{"compound": "N_O near the a-Al₂O₃/a-InGaZnO₄ interface", "system": "0.4 Å into the amorphous Al2O3 from interface 2, at a site bonded to 2 Al + 2 In", "method": "TASK", "remark": "one site in one model; the glass itself may hold the carrier; includes a wider rearrangement of the stack; the same calculation in HSE06 missed its lab check", "defect level (+2/-1) above E_V of a-InGaZnO₄ [eV]": 0.88}
{"compound": "C (carbon)", "space_group": "Fd-3m", "system": "defect pair of a Mg substitutional and an O substitutional, charge +1, spin 3/2, about Cs symmetry, nucleus: C with 4 C at 1.53 to 1.55 Å, 2.33 Å from the atom with the most spin, mean of 2 alike", "method": "HSE06", "remark": "the ground state is unsure", "principal ¹³C hyperfine coupling constant of smallest magnitude [MHz]": 11.9, "¹³C hyperfine principal value A_2 (intermediate in magnitude) [MHz]": 12.0, "¹³C hyperfine tensor eigenvalue with the largest absolute value [MHz]": 17.5, "core contribution to A_iso(¹³C) [MHz]": -1.55}
{"compound": "clean GaP(110)", "system": "etch step CF4(g) → CF3 (near the surface, with no covalent bond to it) + F (on 1 Ga) (CF4 breaking its C-F bond), 1.25 nm² cell", "method": "RPBE//r2SCAN+rVV10", "remark": "not checked against measurements", "reactant adsorption energy before reaction (negative means binding) [eV]": 0.17, "relative energy of the most energetically favourable product found for the same dissociation (separated reactants taken as zero, bonding possibly unlike that in the equation) [eV]": -0.03}
{"compound": "gas-phase dissociative electron attachment e⁻ + ScCp2(SH) → ScCp2 + SH⁻", "method": "B2GP-PLYP-D3(BJ)//ωB97X-D3(BJ)", "remark": "not checked against measurements", "0 K thermochemical threshold energy [eV]": 1.83}
{"compound": "a-InGaZnO (In:Ga:Zn = 5:1:3)", "system": "Ga atom (neighbours O at 1.82, 1.85, 1.85 and 2.00 Å; nearest metal Zn at 2.83 Å; 1.77 Å from the defect) at an O vacancy (charge +2; the missing O was bonded to 1 In, 1 Ga and 1 Zn; nearest metals Ga at 1.8 Å, Zn at 2.1 Å, In at 2.4 Å, Zn at 3.3 Å and In at 3.4 Å)", "method": "LAK on r2SCAN geometries", "remark": "such values missed their lab check; a learned potential made the glass", "quadrupole interaction constant C_Q of the ⁷¹Ga nucleus [MHz]": 38.5, "asymmetry η_Q of the quadrupole coupling tensor": 0.29}
{"compound": "ZnO (zinc oxide)", "system": "Zn-site Cr, charge +2, 2 unpaired electrons", "method": "r2SCAN", "distance of the chromium atom from its nominal lattice position [Å]": 0.01}
{"compound": "sapphire (alumina)", "system": "defect pair of Al-site Hf and Al-site Zr, charge +1, spin 1/2, about C3 symmetry, nucleus: Al with 6 O at 1.81 to 2.01 Å, 3.65 Å from the atom with the most spin, mean of 3 alike", "method": "PBEsol on HSE06 geometries", "remark": "the isotropic part lacks core polarization", "²⁷Al Fermi contact coupling A_iso [MHz]": 4.80, "²⁷Al anisotropic hyperfine constant b (A∥ = a + 2b) [MHz]": 0.37}
{"compound": "amorphous Ga-Zn-O with Ga:Zn = 1:1", "system": "O atom (neighbours Ga at 1.82 Å (which has 4 O), Zn at 1.89 Å (3 O), Ga at 1.91 Å (4 O); 2.81 Å from the defect) at an O vacancy (charge 0; the missing O was bonded to 2 Ga and 1 Zn; nearest metals Zn at 1.4 Å, Ga at 1.7 Å, Ga at 3.0 Å, Ga at 3.1 Å and Ga at 3.4 Å)", "method": "HSE06 ΔSCF on r2SCAN geometries", "remark": "not checked against measurements; a learned potential made the glass", "O 1s chemical shift in binding energy, referenced to the average of all O sites in the defect-free film [eV]": 0.51}